Computed values

When RbB$_3$S$_5$ [P1] (on the lattice of KB3S5) is calculated with r2SCAN (remark: doubtful), the m$_h$* (harmonic average over directions) is 2.571 m_0. We ran r2SCAN on IrRuZnGa [F-43m] (+2% biaxial strain in the (110) plane) and found that its calculated energy gap is 0.00 eV. We ran MACE-MPA-0 (machine-learned potential) on ZnBa$_3$S$_4$ [R$\bar{3}$c] (remark: without LO-TO splitting) and found that its highest phonon wavenumber at q = 0 (without LO–TO splitting) is 300 cm^-1. When HfCdF$_6$ [R$\bar{3}$] is calculated with HSE06, the calculated minimum direct band gap is 8.438 eV. We ran PBEsol on Ag$_2$MgSiTeSe$_3$ [Cc] and found that its formation energy from the elements is -0.28 eV/atom. When Ge$_2$SiN$_4$ [I$\bar{4}$2d] (-1% uniaxial strain along [001]) is calculated with HSE06, the lattice parameter a is 6.731 Å, the lattice parameter c is 6.525 Å, the crystallographic density D$_x$ is 5.153 g/cm³, the average nearest-neighbor distance ⟨d$_{NN}$⟩ is 1.765 Å, the minimum first-shell coordination distance d$_{min}$ of Ge is 1.840 Å and the longest Ge–neighbour distance in the first coordination sphere is 1.842 Å. We ran r²SCAN+SOC on IrLu$_5$LaTe$_2$ [Amm2] and found that its N(E) within ~0.2 eV of E$_F$ is 0.720 states/eV per atom. We ran HSE06 on Sr6IrO [P-31m] (+1.6% uniaxial strain along [0001], other dimensions held) and found that its calculated energy gap is 0.00 eV. We ran r²SCAN+rVV10 on Mo$_4$S$_3$ [R$\bar{3}$m] and found that its crystallographic density D$_x$ is 7.181 g/cm³, its average nearest-neighbor distance ⟨d$_{NN}$⟩ is 2.428 Å, its lattice parameter a is 3.110 Å, its lattice parameter c is 39.76 Å and its mean distance between the Mo site and its first-shell neighbors is 2.467 Å. We ran mTASK on OII-HfO$_2$ (-3% biaxial strain in the (001) plane) (remark: doubtful) and found that its m$_h$* (harmonic average over directions) is 0.959 m_0. We ran PBEsol on Ni$_5$Co$_5$Fe$_2$ [C2/m] (-0.5% biaxial strain in the (010) plane) and found that its net magnetization is 1.36 μ_B/atom. We ran HSE06 on BaZrTi2O7 [C2] and found that its formation energy from the elements is -3.33 eV/atom. We ran HSE06 on InAu$_2$Mg [Fm$\bar{3}$m] and found that its N(E) within ~0.2 eV of E$_F$ is 0.215 states/eV per atom and its average electron speed at the Fermi level is 16.32 10⁵ m/s. When Ba2AgMg4Al3 [P-4m2] is calculated with BEEF-vdW, the N(E) within ~0.2 eV of E$_F$ is 0.607 states/eV per atom. We ran r2SCAN on Sn$_2$Co$_3$Sb [P4/mmm] and found that its formation energy from the elements is 0.33 eV/atom. We ran PBEsol on Co$_2$Ta$_2$Hf$_3$ [C2/m] and found that its mean distance between the tantalum site and the 2 closest atoms is 2.560 Å. We ran r2SCAN on ordered InP$_{0.2}$As$_{0.8}$ [Imm2] (+1.5% biaxial strain in the (100) plane) and found that its lattice parameter a is 4.252 Å, its unit-cell parameter b is 21.78 Å, its lattice parameter c is 6.154 Å, its crystallographic density D$_x$ is 5.272 g/cm³, its average nearest-neighbor distance ⟨d$_{NN}$⟩ is 2.626 Å and its minimum first-shell coordination distance d$_{min}$ of P is 2.591 Å. When Hf3Ni3Ge2Si [P-62m] is calculated with PET-OMat-S (machine-learned potential), the bulk elastic modulus is 156 GPa. We ran GLLB-SC on 6H-ZnS and found that its calculated minimum direct band gap is 3.770 eV. In experiments on ZnS (P63mc), the band gap is 3.84 eV (6H). When Hg$_3$STe$_2$ [P3m1] is calculated with M06-SX, the calculated energy gap is 0.00 eV. We ran rev-vdW-DF2 on ordered CrTeCl$_{0.5}$I$_{0.5}$ [Pmm2] and found that its crystallographic density D$_x$ is 5.366 g/cm³, its average nearest-neighbor distance ⟨d$_{NN}$⟩ is 2.606 Å, its lattice parameter a is 3.761 Å, its unit-cell parameter b is 5.433 Å, its lattice parameter c is 7.898 Å and its mean distance between the tellurium site and the 4 closest atoms is 2.732 Å. We ran r2SCAN on ordered In$_{0.6}$Al$_{0.4}$P [C2/m] and found that its formation energy from the elements is -0.18 eV/atom. When PbSe [Cmcm] (on the lattice of PbS) is calculated with vdW-DF-C09 (remark: doubtful), the m$_h$* (harmonic average over directions) is 0.118 m_0. Experiment gives unstrained PbSe (Fm-3m) a hole mass of 0.34 m_e (weighted average). We ran rVV10 on C$_4$H$_{12}$Br$_4$FeAs [F$\bar{4}$3m] (at 1 GPa) and found that its V/N is 13.8 Å^3/atom. We ran PBEsol on Ru$_4$Nb$_3$Ge$_4$ [Immm] and found that its N(E) within ~0.4 eV of E$_F$ is 0.706 states/eV per atom. When CuThPO [P4/nmm] is calculated with r2SCAN, the V/N is 15.7 Å^3/atom. We ran HSE12s on RuNiPt$_6$Rh$_4$ [P$\bar{1}$] (on the lattice of Rh4Co6NiRu) and found that its calculated energy gap is 0.00 eV. We ran v2-sregTM on Ga$_2$CuPd$_4$Mn [P4/mmm] and found that its net magnetization is 0.00 μ_B/atom. We ran LAK on In$_2$MgSiN$_4$ [I$\bar{4}$2m] (+0.8% biaxial strain in the (001) plane) and found that its m$_h$* (harmonic average over directions) is 0.979 m_0. When RbPrS2 [R-3m] is calculated with mBEEF (remark: doubtful: so small a gap may close between the k-points), the calculated energy gap is 0.09 eV. When CuTa [Cmcm] is calculated with PBEsol, the bulk elastic modulus is 193 GPa. We ran HSE06 on Na$_2$O [P6$_3$/mmc] (remark: doubtful: it relaxed to a cell whose proportions differ from the given one's by over 8%) and found that its formation energy from the elements is -1.04 eV/atom. As measured, Na2O (anti-fluorite, Fm-3m) has a formation enthalpy of -99.4 kcal/mol (298 K).